Calculated properties

formula & system & method & remark & result \\
\hline
W(110), with half a layer of O in threefold hollows (2×1) & reaction Ru(tmm)(CO)3 → C7H5O3Ru* + H* (by C-H scission, on the surface's metal atoms; Ru(tmm)(CO)3 = tricarbonyl(trimethylenemethane)ruthenium), 1.13 nm² cell, gas at 10 Pa & transition-state theory on r²SCAN+rVV10 & this method missed its lab check on sticking probabilities; a bond of the adsorbed molecule is much longer than in the gas; a lower, reacted state exists; a structure isn't fully relaxed; assumes that the H is carried off; the saddle may be that of another motion & log10 of the net rate per site in s⁻¹ at 150 °C, ignoring competing reactions -1.3; log10 of the net rate per site in s⁻¹ at 250 °C, ignoring competing reactions -1.2; log10 of the net rate per site in s⁻¹ at 350 °C, ignoring competing reactions -1.2; log10 of the net rate per site in s⁻¹ at 450 °C, ignoring competing reactions -1.1 \\
methylated amorphous SiO2 (a model of SiOCH), with 2.8 Si-CH3 and 1.4 OH per nm², carrying the product of O-H* + CoCp2 → O-Co(C5H5)* + CpH & reaction Co(C5H5)* + H2 → CoH* + CpH, 1.45 nm² cell & optB88-vdW//r²SCAN+rVV10 & not checked against measurements; a spin crossing wasn't calculated; one patch of a glass that a learned potential made; the precursor's own reaction is doubtful; the slab may have a lower form & E$_{TS}$ − E$_{IS}$, with the adsorbed state as initial state (IS) 0.70 eV; apparent barrier (transition state vs. separated reactants) 0.06 eV \\
TiN (100), bare & reaction Mo(CO)6 → Mo(CO)5* + CO* at a full inhibitor layer of iodoethane (bound by EtI → C2H5* + I*; 1.7 per nm²), less one molecule per cell,, lateral cell area: 1.78 nm² & r²SCAN+rVV10 & not checked against measurements; its electronic state is in doubt & ΔE$_r$ for forming the adsorbed products from the non-interacting reactants -1.31 eV \\
amorphous MoO3 with 4.1 OH per nm² (a model of molybdenum's native oxide), carrying the product of O-H* + Ru(acac)2(CO)2 → O-Ru(acac)(CO)2* + Hacac & reaction Ru(acac)(CO)2* + H2 → RuH(CO)2* + Hacac, 1.46 nm² cell, gas at 10 Pa & transition-state theory on rev-vdW-DF2//r²SCAN+rVV10 & not checked against measurements; a lower path may exist; one patch of a glass that a learned potential made; the precursor's own reaction is doubtful & activation energy for reaction out of the adsorbed state from the Arrhenius equation at 250 °C 1.88 eV; log10[k(250 °C)/s⁻¹] for the adsorbed precursor state reacting -6.3; log10 of the reverse rate constant in s⁻¹ at 250 °C -4.7; log10 of the reactive uptake coefficient at 250 °C -19.3 \\
OH-terminated amorphous HfO$_2$ (6.7 OH nm⁻²) & reaction O-H* + Hf(NMe2)4 → O-Hf(NMe2)3* + HNMe2 (Hf(NMe2)4 = tetrakis(dimethylamido)hafnium) at a full inhibitor layer of pinacolborane (bound by HBpin + H* → BC6H12O2* + H2; 3.3 per nm²), less one molecule per cell,, lateral cell area: 1.19 nm² & r²SCAN+rVV10 & a surface atom is drawn up, over an unknown barrier; an unconfirmed saddle; one patch of a glass that a learned potential made & Bader charge of the reacting O atom at the transition state -1.30 e; Bader charge of the reacting H atom at the transition state 0.55 e; Bader charge of the reacting Hf atom at the transition state 2.48 e; Bader charge of the reacting N atom at the transition state -1.24 e \\
bare Cu(111) & pentakis(dimethylamido)tantalum adsorbed on a full inhibitor layer of aniline (bound by aniline → C6H6N* + ½ H2; 5.4 per nm²), 1.48 nm² cell, gas at 10 Pa & transition-state theory on rev-vdW-DF2//r²SCAN+rVV10 & not checked against measurements; with estimated vibrations & common logarithm of the fraction of sites occupied by the intact molecule at equilibrium at 250 °C, disregarding reactions -11.2 \\
Ru (0001), bare & reaction Ru(acac)2(CO)2 → Ru(acac)2(CO)* + CO* (Ru(acac)2(CO)2 = bis(acetylacetonato)dicarbonylruthenium) at a full inhibitor layer of butanethiol (bound by BuSH → C4H9S* + ½ H2; 5.7 per nm²), A = 1.57 nm², P = 10 Pa & transition-state theory on rev-vdW-DF2//r²SCAN+rVV10 & not checked against measurements; a surface atom is drawn up, over an unknown barrier; from a constrained structure, not a true saddle; with estimated vibrations & activation energy for reaction out of the adsorbed state from the Arrhenius equation at 250 °C 5.94 eV; log10[k(250 °C)/s⁻¹] for the adsorbed precursor state reacting -45.8; log10 of the reactive uptake coefficient at 250 °C -60.7 \\
amorphous Si$_3$N$_4$ with 4.3 NH$_2$ and 4.3 NH per 100 Å² of surface & reaction N-H* + HfCl4 → N-HfCl3* + HCl at a full inhibitor layer of (3-aminopropyl)triethoxysilane (bound by APTES → SiC9H22NO3* + H*; 1.7 per nm²), A = 1.16 nm², P = 10 Pa & transition-state theory on HSE06-D3(BJ)//r²SCAN+rVV10 & not checked against measurements; its edge-sharing tetrahedra may be unusually reactive; one patch of a glass that a learned potential made; other bonds change too; the reference layer relaxed to a lower form; the slab has a lower form; with estimated vibrations & log10 of the reverse rate constant in s⁻¹ at 250 °C 9.0; k$_B$ T² d ln k$_{des}$/dT for the gaseous product at 250 °C 0.79 eV; 250 °C desorption rate constant of the gaseous product, as log10(k/s⁻¹) 8.1 \\